Computed values

[r²SCAN] Ni5 Pt6 in #1: Ni-3d N(EF) per eV per Ni atom = 0.88, Pt-5d N(EF) per eV per Pt atom = 0.56